compound; symmetry; system; theory; remark; result
HfNbTi2O8; Pmmm; +2% biaxial strain in the (001) plane, other dimensions held; DFT (r2SCAN); -; "density of states within about 0.4 eV of the Fermi level 0.433 states/eV per atom; energy relative to the unstrained cell 16.19 meV/atom; mean in-plane stress, positive in tension 11.36 GPa"
ZrHfAl4C5; R3m, #160; +3% biaxial strain parallel to (0001), zero out-of-plane strain; DFT (PBEsol); -; "density of states within about 0.4 eV of the Fermi level 0.167 states/eV per atom; energy relative to the unstrained cell 31.60 meV/atom; mean in-plane stress, positive in tension 13.45 GPa"
MoNi6Si6; P6/mmm, #191; -; DFT-LDA; doubtful; density of states within about 0.4 eV of the Fermi level 0.427 states/eV per atom
BiSnAu10; C2, #5; -0.8% [100] uniaxial strain; DFT (PBE); -; "density of states within about 0.4 eV of the Fermi level 0.313 states/eV per atom; energy relative to the unstrained cell 0.270 meV/atom; uniaxial stress, positive in tension -0.388 GPa"
CoPt3Ni4Si8; Cm; -1.5% uniaxial strain along [001]; r2SCAN+rVV10; -; "density of states within about 0.4 eV of the Fermi level 0.260 states/eV per atom; energy relative to the unstrained cell 1.893 meV/atom; uniaxial stress, positive in tension -3.041 GPa"
Pt2SSe3; C2/m, #12; -; optB88-vdW; doubtful: it relaxed to a cell whose proportions differ from the given one's by over 8%; "density of states within about 0.4 eV of the Fermi level 0.166 states/eV per atom; energy relative to the Pm order -0.624 meV/atom"
In2Ag9Au; Cmmm, #65; -; revTPSS; -; density of states within about 0.4 eV of the Fermi level 0.292 states/eV per atom
Ta3CB2; Amm2; -; DFT (PBEsol); -; density of states within about 0.4 eV of the Fermi level 0.400 states/eV per atom
W3NbS2Se6; Cm, #8; (001) biaxial strain, ε = +0.8%; GFN1-xTB (tight binding); doubtful: the average over energy may be far from the value at the Fermi level itself, and can even change the other way; density of states within about 0.4 eV of the Fermi level 0.313 states/eV per atom
Cu2SnTe3; Cc; -; DFT (PBE); -; density of states within about 0.4 eV of the Fermi level 0.290 states/eV per atom
Fe2Mn; C2/m, #12; -0.75% [100] uniaxial strain; vdW-DF-cx; doubtful; "density of states within about 0.4 eV of the Fermi level 1.237 states/eV per atom; largest spin moment on one atom 1.355 μB"
VZr3Hf2N6; C2, #5; -; DFT (r2SCAN); -; density of states within about 0.4 eV of the Fermi level 0.361 states/eV per atom
SnTiZr2S8; P2/m, #10; +1.5% [100] uniaxial strain; DFT-LDA; -; "density of states within about 0.4 eV of the Fermi level 0.154 states/eV per atom; energy relative to the unstrained cell 1.904 meV/atom; uniaxial stress, positive in tension 1.909 GPa"
spinel V3O4; -; (001) biaxial strain, ε = +2.4%; MS2; -; "density of states within about 0.4 eV of the Fermi level 0.311 states/eV per atom; spin polarisation near the Fermi level 97.43 %; largest spin moment on one atom 2.217 μB; energy relative to the unstrained cell -10.86 meV/atom; mean in-plane stress, positive in tension 1.623 GPa"
Nb3TaSe8; P2/m, #10; -0.75% [100] uniaxial strain; DFT-LDA; -; density of states within about 0.4 eV of the Fermi level 0.638 states/eV per atom
antimony; Cmmm, #65; -; DFT (PBEsol); -; "density of states within about 0.4 eV of the Fermi level 0.524 states/eV per atom; energy relative to the I41/amd structure -69.53 meV/atom"
RuNbN2; P3m1; at 10 GPa; DFT (r2SCAN); -; density of states within about 0.4 eV of the Fermi level 0.566 states/eV per atom
trititanium pentoxide; C2/m, #12; (100) biaxial strain, ε = +0.5%; GFN1-xTB (tight binding); -; "density of states within about 0.4 eV of the Fermi level 0.872 states/eV per atom; energy relative to the unstrained cell 0.564 meV/atom; mean in-plane stress, positive in tension 1.050 GPa"
Bi4CrMo; C2, #5; -; DFT-LDA; -; "density of states within about 0.4 eV of the Fermi level 0.899 states/eV per atom; largest spin moment on one atom 2.903 μB"
AuLi3B4C4; P2/m, #10; -; AM05; -; density of states within about 0.4 eV of the Fermi level 0.079 states/eV per atom
Bi2Sn4Cu5Au; Cm, #8; -; SCAN; -; density of states within about 0.4 eV of the Fermi level 0.365 states/eV per atom
Al3Nb4C6; P63/mmc, #194; lattice fixed to that of Zr4Al3C6; DFT (r2SCAN); -; density of states within about 0.4 eV of the Fermi level 0.236 states/eV per atom
WTiO4; P-421m; -; DFT (PBE); doubtful: the average over energy may be far from the value at the Fermi level itself, and can even change the other way; density of states within about 0.4 eV of the Fermi level 0.492 states/eV per atom
Ta2ReMoS8; Pmm2; -; TPSS; -; density of states within about 0.4 eV of the Fermi level 0.476 states/eV per atom
ScMnCo; Amm2; +2% biaxial strain in the (100) plane; DFT (PBE); doubtful; "density of states within about 0.4 eV of the Fermi level 1.124 states/eV per atom; spin polarisation near the Fermi level -8.22 %; largest spin moment on one atom 2.355 μB; energy relative to the unstrained cell 9.440 meV/atom; mean in-plane stress, positive in tension 1.821 GPa"
Sn2Si4C5Ge; Cm, #8; +6.75% [010]/[100] shear strain; DFT (PBEsol); -; "density of states within about 0.4 eV of the Fermi level 0.115 states/eV per atom; energy relative to the unstrained cell 16.13 meV/atom; shear stress 5.688 GPa"
V3TiO8; P2/m, #10; at a pressure of 10 GPa; DFT (r2SCAN); -; "density of states within about 0.4 eV of the Fermi level 0.390 states/eV per atom; spin polarisation near the Fermi level 99.44 %; largest spin moment on one atom 1.271 μB"
Mn2PCl; P4mm, #99; lattice fixed to that of Mn2AsCl; TPSS; doubtful; density of states within about 0.4 eV of the Fermi level 0.260 states/eV per atom
Ru2Sc2AsP; P-6, #174; -; DFT-LDA; -; density of states within about 0.4 eV of the Fermi level 0.389 states/eV per atom
WNb3S7Se; P3m1; +1% biaxial strain in the (0001) plane; revTPSS; doubtful; density of states within about 0.4 eV of the Fermi level 0.526 states/eV per atom
Ti5S8; C2/m, #12; (001) biaxial strain, ε = -1.2%; GFN1-xTB (tight binding); doubtful: it relaxed to a cell whose proportions differ from the given one's by over 8%; "density of states within about 0.4 eV of the Fermi level 1.539 states/eV per atom; energy relative to the unstrained cell 1.580 meV/atom; mean in-plane stress, positive in tension -1.672 GPa"
Ru6MgAs2P2; Amm2, #38; (001) biaxial strain, ε = +1%; DFT (PBE); -; "density of states within about 0.4 eV of the Fermi level 0.636 states/eV per atom; energy relative to the unstrained cell 2.624 meV/atom; mean in-plane stress, positive in tension 3.069 GPa"